Calculations on RhAgCdH6 [F-43m, no. 216] with DFT (PBEsol) yield a calculated direct gap Eg,dir of 2.712 eV.

With PET-OMat-S (machine-learned potential), we obtain for RhTeS2 [C2/m, no. 12] (+2.4% biaxial strain in the (001) plane) (remark: without LO-TO splitting) a highest phonon wavenumber at q = 0 (without LO–TO splitting) of 327 1/cm.

With HSE06 hybrid DFT, we obtain for ordered Ac2Se1.5S0.5Te [Cm, no. 8] a ΔH_mix relative to Ac2S2Te (P-3m1) and Ac2Se2Te (P-3m1) of 6.037 meV atom⁻¹ and a harmonic average of the effective mass of holes over crystal directions of 0.439 mₑ.

Calculations on Zn2Y3 [Cmmm, no. 65] with r2SCAN meta-GGA yield a theoretical density of 5.133 g/cm3, a mean nearest-neighbour (NN) spacing of 2.901 Å, a unit-cell parameter a of 4.379 Å, a unit-cell edge length b of 15.33 Å, a cell length c of 3.832 Å and an avg. NN distance at the Zn site (9 neighbors) of 2.979 Å.